| compound | case | theory | remark | result |
|---|---|---|---|---|
| conversion of adsorbed CHCHCCHCHCHCCH and adsorbed oxygen into adsorbed CHCHCCHCHCHCC and adsorbed OH on Rh(100) | - | rev-vdW-DF2 | - | C-H bond length in the transition state (breaking bond) 1.37 Å; H–O distance in the transition state, forming bond 1.36 Å; ν_imag of the transition state (magnitude, slab frozen) 1690 cm^-1; Q_ads^TS (Bader, net) -1.40 e; zero-point energy correction to the forward activation energy -0.13 eV |
| the reaction Ir(C2H4)2(Cp)* → Ir(cyclo[CCHCHCHCH])(C2H4)2* + H* on Ir(111) precovered with 3.7 NH per nm² | 1.61 nm² cell | rev-vdW-DF2 | the layer has a lower arrangement that the search missed; the layer rearranges into a lower form than its reference; the search may have missed a lower arrangement of the layer | C-H bond length in the transition state (breaking bond) 1.49 Å; ν_imag of the transition state (magnitude, slab frozen) 692 cm^-1; Q_ads^TS (Bader, net) -0.02 e; zero-point energy correction to the forward activation energy -0.20 eV |